First-principles data

r2SCAN+rVV10 run on InMe3 adsorbed on amorphous SiO2 with 2.1 OSiMe3 and 2.1 OH per nm², associative (non-dissociative) adsorption at 0.69 nm⁻² (remark: distant slab atoms move, so it may depend on the cell's size; one small patch, and a learned potential made the glass; the surface is metastable, as it has a lower form) finished: shortest adsorbate–surface In–O distance = 2.44 Å, largest Δr(In–C) upon adsorption = 0.015 Å